[rev-vdW-DF2] the reaction Al(CH3)3* → Al(CH3)2* + CH3* on Al-terminated θ-CuAl2(001) precovered with 2.2 hfac per nm², 1.83 nm² cell, hfac: hexafluoroacetylacetonate (remark: the surface itself rearranges; counts from the reactant's rearranged layer; the search may have missed a lower arrangement of the layer): r(Al···C) of the scissile bond in the transition structure = 2.58 Å, magnitude of the imaginary frequency at the transition state in the rigid-slab approximation = 68 cm⁻¹, net QTAIM charge on the adsorbate in the transition state = -0.18 e, ZPE(TS) − ZPE(reactant state) = 0.04 eV